Task: estimate the HSE06 on r2SCAN geometries result for a Ga atom (bonded to 5 O; 3.85 Å from the defect) at an O vacancy holding one H (charge +1; as H on metal; the missing O was bonded to 1 Ga and 3 Zn; nearest metals Zn at 2.0 Å, Zn at 2.2 Å, Ga at 2.3 Å, Zn at 2.7 Å and Zn at 3.3 Å) in amorphous InGaZnO_x (In/Ga/Zn molar ratio 2/1/2) (remark: such values missed their lab check; a learned potential made the glass).
Answer: ⁷¹Ga quadrupole coupling constant (C_Q) -14.2 MHz

Q: What does LC-ωPBE-D3(BJ)/SMD//B3LYP-D4 give for the aqueous cleavage of the Zr-O bond of Zr(OH)3-OZr(OH)3 (a cluster model of ZrO2) by acid hydrolysis with H3O⁺ (2 further explicit waters, etchant at 1 mol/L, hydrolysis) (remark: this method missed its lab check; includes the metal's uptake of water; the metal may hold too few waters; forms with a further bridge, which can be much lower, were left out)?
A: The Gibbs free energy of the reactant complex relative to the separated reactants at 25 °C is -92.6 kJ mol⁻¹, the Gibbs energy of activation Δ‡G from separated reactants (zirconium–oxygen bond cleavage, T = 25 °C) is -46.2 kJ mol⁻¹ and the relative Gibbs energy of the post-reaction complex (25 °C, separated reactants as zero) is -58.3 kJ mol⁻¹.

Q: What does DD-PBE0 on HSE06 geometries give for Tc on Hf's site in monoclinic HfO2 (P21/c) (charge -1, spin 1, about C1 symmetry, nucleus: Hf with 7 O at 2.04 to 2.25 Å, 3.39 Å from the atom with the most spin) (remark: hardly checked against measurements for such a metal; the isotropic part lacks core polarization)?
A: The ¹⁷⁷Hf isotropic hyperfine parameter a_iso is 5.52 MHz and the axial part (A∥ − A_iso)/2 of the ¹⁷⁷Hf hyperfine tensor is 0.27 MHz.

Task: estimate the DFT-PBEsol result for the band of the N-C stretch of CH3 bonded to N (mixed with the N-C stretch of CH2 bonded to C and N; the higher in wavenumber of 2 such; one mode per cell) at the reacting site before the step O-H* + O-Hf(NEtMe)3* → (O)2Hf(NEtMe)2* + HNEtMe (earlier: Hf(NEtMe)4 binds at O-H and loses NEtMe as HNEtMe) on amorphous SiO2 with 4.1 OH per nm² (1.5 nm² cell) (remark: not checked against measurements; one small patch, and a learned potential made the glass).
Answer: IR intensity per cell from the dynamic dipole normal to the surface 1.6 km/mol

Q: What does rev-vdW-DF2 give for the reaction MoF6* → MoF5* + F* on Si-terminated Mo3Si(110) precovered with 7.4 Cl per nm² (1.35 nm² cell) (remark: this method missed its lab check on clean surfaces' barriers; the layer rearranges into a higher form than its reference, and a lower one may exist; it binds differently on the clean surface)?
A: The transition-state energy relative to that on the clean surface, both referenced to the gas phase is 0.77 eV.

Task: estimate the DFT-HSE06 result for the Zn_Al-Va_N associate in AlN (charge +1, spin 1/2, about Cs symmetry, nucleus: N with 4 Al at 1.85 to 1.91 Å, 1.85 Å from the atom with the most spin, mean of 2 alike).
Answer: ¹⁴N isotropic hyperfine coupling constant 5.26 MHz, ¹⁴N dipolar HFCC A_dip (A∥ = A_iso + 2A_dip) 1.54 MHz, ¹⁴N nuclear quadrupole coupling constant 0.45 MHz, quadrupolar asymmetry parameter ηQ 0.25, net unpaired spin inside the atomic Voronoi polyhedron 0.029 electrons and s-projected spin magnetization within the atom's PAW sphere 0.002 electrons

Task: estimate the RPBE//rev-vdW-DF2 result for the reaction Ru(acac)3* → Ru(CH3C(O)CC(CH3)O)(acac)2* + H* on Al-terminated RuAl(100) precovered with 2.5 CH3 per nm² (1.61 nm² cell, acac: acetylacetonate) (remark: any barrier to entering the layer is left out).
Answer: transition-state energy relative to the gas-phase reactant 1.97 eV

Q: What does r2SCAN+rVV10 on rev-vdW-DF2 geometries give for an ordered monolayer of the thiol C18H38S (R-SH → RS* + ½ H2, R = octadecyl) on unfunctionalized TiC(100) (molecules packed at 3.57 per nm², 1 to a cell) (remark: not checked against measurements)?
A: The per-molecule reaction energy ΔEr (from the uncoated surface and gaseous reactant, ΔEr < 0 favorable) is -2.44 eV and the WF of the uncoated surface is 4.56 eV.

Q: What does PBEsol on r2SCAN geometries give for scandium diffusion via vacancies in AlRh (Pm-3m) (substitutional on the Al site, paired with an Al vacancy, chemical potentials limited by the elemental phases or spontaneous vacancy formation, competing compounds neglected) (remark: the same calculation in r2SCAN missed its lab check; diffusion in real samples may be far faster)?
A: The Ea for diffusion, equilibrium cv, Rh-rich is 2.24 eV and the Ea for diffusion, equilibrium cv, Al-rich is 4.18 eV.

Q: What does harmonic transition-state theory on RPBE//rev-vdW-DF2 give for Al(CH3CH(CH2)CH3)2(CH2CHCH2)* ⟶ Al(CH3CH(CH2)CH3)(CH2CHCH2)* + CH3CH(CH2)CH3* over Al-terminated Ni2Al3(10-11) (remark: the barrier may be too low, as DFT didn't follow the whole path)?
A: The log10 k_fwd (s⁻¹) at 200 °C is 8.6, the log10 k_fwd (s⁻¹) at 300 °C is 9.2, the log10 k_fwd (s⁻¹) at 400 °C is 9.7, the log10 of the site-normalized backward rate constant in s⁻¹ at unit coverages, 300 °C is 2.6 and the log₁₀ of the surface reaction probability per collision from the gas phase at 300 °C is -3.3.

Task: estimate the DFT-r2SCAN result for an In atom (bonded to 5 O; to 6 O without the defect; 3.56 Å from the defect) at an O vacancy (charge +2; the missing O was bonded to 2 In and 2 Zn; nearest metals Zn at 1.7 Å, In at 2.2 Å, In at 2.3 Å, Zn at 2.9 Å and Zn at 3.2 Å) in non-crystalline In-Zn oxide of metal composition In:Zn = 1:2 (remark: such values missed their lab check, which had only other elements; a learned potential made the glass).
Answer: ¹¹⁵In NQCC (C_Q) 233 MHz and ηQ 0.14

Task: estimate the r2SCAN+rVV10 result for a wurtzite Al0.67Sc0.33N(0001) film sandwiched between two Pt(111) electrodes under short-circuit boundary conditions (8 cation planes thick, ordered alloy with zigzag chains of the rarer cation, fcc Pt strained to fit the film, abrupt single-domain model, with Hf in place of all the outermost cations at its top interface) (remark: not checked against measurements).
Answer: ferroelectric modulation of the two-interface mean electron barrier (P↑ minus P↓) -0.94 eV, energy difference between the two polarisation directions (upward minus downward) -0.83 J/m² and top-electrode bias that makes the up and down polarization states degenerate, to first order 0.42 V

Task: estimate the DFT-PBEsol result for the band of the Mo-O stretch of O bonded to Mo (the higher in wavenumber of 2 such; one mode per cell) at the reacting site after the step O-H* + O-MoO2Cl* → (O)2MoO2* + HCl (earlier: MoO2Cl2 binds at O-H and loses Cl as HCl) on amorphous InGaZnO4 with 6.9 OH/nm² (A_cell = 1.2 nm²) (remark: one small patch, and a learned potential made the glass; the product may have lower forms).
Answer: average bond length for the stretching mode 1.695 Å

Task: estimate the transition-state theory on PBEsol with r2SCAN+rVV10's prefactor result for a lone Sn adatom at a square-microfaceted A step on Ag(111) (remark: the same calculation in r2SCAN+rVV10 missed its lab check on barriers).
Answer: per-path rate constant for interlayer hopping down the step at 25 °C 1700 s⁻¹, per-path rate constant for interlayer hopping down the step at 100 °C 100000 s⁻¹, per-path rate constant for interlayer hopping down the step at 250 °C 1.1e+07 s⁻¹ and per-path rate constant for interlayer hopping down the step at 400 °C 1.5e+08 s⁻¹

Task: estimate the DD-PBE0 on HSE06 geometries result for the N_C-Va_Si associate in 3C-SiC (3C polytype, charge -1, spin 1, about C3v symmetry, nucleus: Si with 4 C at 1.88 to 1.89 Å, 4.66 Å from the atom with the most spin, mean of 6 alike).
Answer: net unpaired spin inside the atomic Voronoi polyhedron 0.004 electrons

Q: What does PBE0-D3(BJ) on r2SCAN+rVV10 geometries give for one Ne atom in a-SnO2 (energetically preferred site in one glass model, centered 2.38 Å from the nearest atom of the unperturbed network, closest approach Ne–O at 2.49 Å) (remark: not checked against measurements; a learned potential made the glass)?
A: The incorporation energy relative to the isolated gas species (negative if bound) is 0.33 eV.

Task: estimate the harmonic transition-state theory on r2SCAN+rVV10//rev-vdW-DF2 result for the fragmentation of surface-bound Ir(CH2CHCH2)(CO)3 into surface-bound Ir(CO)3 and CH2CHCH2 on the (211) face of iridium initially covered by 2.2 CH2CHCH2/nm² (lateral cell area: 1.82 nm²) (remark: the same calculation in rev-vdW-DF2 missed its lab check on clean surfaces' barriers; it may split as it lands; only an estimate, as no saddle converged; may be too fast, as any rise to the separated fragments isn't counted).
Answer: log10 k_fwd (s⁻¹) at 200 °C 7.9, log10 k_fwd (s⁻¹) at 300 °C 8.8 and log10 k_fwd (s⁻¹) at 400 °C 9.4

Task: estimate the rev-vdW-DF2//r2SCAN+rVV10 result for the reaction Ga(THF)* + THF(g) → Ga(THF)2* at a top Ga atom (originally bonded to 3 F and 2 O) on fluorine-passivated β-Ga2O3(010) with 11.6 fluorine atoms per nm² (A = 1.37 nm² per surface cell) (remark: not checked against measurements; a state may be metastable; the surface is metastable, as it has a lower form).
Answer: ligand-uptake reaction energy -0.14 eV

Q: What does DD-RSH-CAM give for C on O's site in cubic Sc2O3 (Ia-3) (remark: this charge state isn't settled)?
A: The dNN(C–O) at q = +6 is 1.36 Å and the magnitude of the C displacement from its lattice site for defect charge +6 is 2.49 Å.

Q: What does LAK on r2SCAN geometries give for rutile GeO2 (P42/mnm) with a 2.08% H fraction on the O sublattice (1.5×10²¹ cm⁻³) (periodically doped with neutral impurities, r2SCAN cell parameters from before doping, excluding SOC) (remark: the same calculation in HSE06 missed its lab check)?
A: The Burstein–Moss shift of the undoped host at the same electron concentration in the rigid-band approximation is 1.502 eV, the rigid-band electron optical effective mass of the undoped host at equal carrier density is 0.490 m₀ and the unscreened ħω_p (undoped host, rigid bands, same electron concentration) is 2.05 eV.

Task: estimate the B2GP-PLYP-D3(BJ)//ωB97X-D3(BJ) result for the gas-phase ion-pair formation e⁻ + S(NEtMe)2 → S(NEtMe)⁻ + NEtMe⁺ (rearranged) + e⁻ (remark: not checked against measurements).
Answer: reaction threshold energy from thermochemistry at 0 K 5.98 eV

Task: estimate the DFT-r2SCAN result for interstitial B in Ta2N (P-31m) (most stable site, B takes a site of N and pushes that atom out, B next to 6 Ta, host N displaced off the lattice sites).
Answer: q_Bader(B) -1.76 e and B Bader volume 11.0 Å³

Task: estimate the HSE06 (partly with r2SCAN force constants) + T-matrix result for a H_N center in beta-Si3N4 (neutral defect at the N site (Wyckoff 2c, threefold axis), with H relaxing away from the lattice site) (remark: not checked against measurements; this method makes the pure crystal's conductivity far too high; rough, as an atom is too loosely held to be harmonic).
Answer: lowest resonance frequency in phonon scattering from the phase shifts, including broad resonances 5.0 THz

Task: estimate the DFT-r2SCAN result for a Co_Ti center in TiSi2 (Cmcm).
Answer: q_Bader(Co) -0.52 e, magnetic moment on the Co atom 0 Bohr magnetons, defect relaxation volume -2.5 Å³ and minimum Co-Si distance 2.22 Å

Q: What does DFT-r2SCAN give for V_O with 2 N substituted for 2 adjacent O near the amorphous SiO2/amorphous InGaZnO4 interface (model 2) (at a depth of 2.3 Å in amorphous InGaZnO4 from interface 1) (remark: one site in one model; the defect moves or rebonds away from this site; an unsure charge correction; a lower structure may be missing; involves a charge at which two N have bonded as N2 or its anion; its depth differs with its charge; not checked against measurements)?
A: The ΔE of passivation exchanging atoms with molecular N2 and O2 (negative means exothermic), EF = midgap of amorphous InGaZnO4 is 4.33 eV.

Task: estimate the LAK on r2SCAN geometries result for heavily I-doped In2O3 (Ia-3) with 2.08% substitution on the O sublattice (9.5×10²⁰ cm⁻³) (periodically doped with neutral impurities, r2SCAN cell parameters from before doping, excluding SOC) (remark: not checked against measurements).
Answer: free-electron count per dopant 1

Q: What does DFT-r2SCAN give for an O atom (bonded to 4 Zn; 2.66 Å from the defect) at interstitial H (charge +1; as a hydroxyl; nearest metals Ga at 2.5 Å, Zn at 2.6 Å, Zn at 2.7 Å, Ga at 2.8 Å and Zn at 3.0 Å) in non-crystalline Ga-Zn oxide of metal composition Ga:Zn = 1:2 (remark: such values missed their lab check; a learned potential made the glass; includes a lasting rearrangement of the glass)?
A: The electric quadrupole coupling constant C_Q of the O-17 nucleus is -1.88 MHz and the ηQ is 0.56.

Q: What does DFT-r2SCAN give for an In atom (neighbours O at 2.06, 2.11, 2.19 and 2.33 Å; nearest metal In at 3.26 Å; 1.96 Å from the defect) with the most spin in its sphere at an O vacancy with one H 3.3 Å away (charge 0; as H on metal; the missing O was bonded to 1 In and 2 Zn; the metals nearest to the vacant site are In at 2.0 Å, In at 2.0 Å, In at 2.6 Å, In at 2.7 Å and In at 3.8 Å) in non-crystalline In-Zn oxide of metal composition In:Zn = 2:1 (remark: a learned potential made the glass; it may ionize in a larger cell; this form is never the stable one in HSE06)?
A: The s-projected atomic spin population (PAW sphere) is 0.059 electrons, the p-orbital spin population in the atom's PAW sphere is 0.055 electrons and the nd↑ − nd↓ in the atom's PAW sphere is 0.008 electrons.

Q: What does r2SCAN+rVV10//rev-vdW-DF2 give for the elementary step (CH3)3CNH2* → CH3C(CH2)(CH3)NH2* + H* on the Ru(0001) surface precovered by 1.9 chd nm⁻² (1.59 nm² cell, chd: 1,3-cyclohexadiene) (remark: the same calculation in rev-vdW-DF2 missed its lab check on clean surfaces' barriers; any barrier to entering the layer is left out)?
A: The transition-state energy relative to the gas-phase reactant is -0.56 eV.

Q: What does PBEsol on r2SCAN geometries give for an Ti atom dissolved interstitially in amorphous Pd80Si20 (atom relaxed after insertion at the largest voids, unweighted mean over sites) (remark: the same calculation in r2SCAN missed its lab check; a learned potential made the glass; other atoms move most in some hops; single hops understate the barrier to diffusion)?
A: The energy barrier of the most facile single hop is 0.80 eV.

Q: What does DD-r2SCAN give for the B_Si-Y_Hf associate in zircon-type HfSiO4 (lowest-energy structure taken separately for each charge) (remark: the pair may not be bound; not checked against measurements)?
A: The relaxation volume ΔV_rel of the -2 charge state, Fermi energy at the valence band edge is 3.3 Å³, the relaxation volume at charge -2, Fermi level at the bottom of the conduction band is -4.5 Å³, the change in formation energy per unit tensile biaxial strain in the (001) plane for charge state -2 with the Fermi level at the valence band maximum is -105 meV/%, the minimum ∂E_form/∂ε over orientations, uniaxial tension along [100] with lateral relaxation, charge state -2, Fermi level at Ev is -50 meV/% and the strain coefficient of the formation energy (tension positive) for uniaxial loading along [100] with free lateral relaxation, most positive over orientations, charge -2, Fermi level at EV is -49 meV/%.

Q: What does HSE06 on r2SCAN geometries give for an O atom (bonded to 3 In; 3.70 Å from the defect) at interstitial H (charge -1; as H on metal; nearest metals In at 1.9 Å, In at 2.1 Å, Ga at 2.3 Å, Ga at 2.6 Å and In at 2.8 Å) in amorphous In-Ga-Zn oxide (In:Ga:Zn = 10:1:1) (remark: such values missed their lab check; a learned potential made the glass; usually not the lowest form at this charge)?
A: The electric quadrupole coupling constant C_Q of the O-17 nucleus is -3.71 MHz.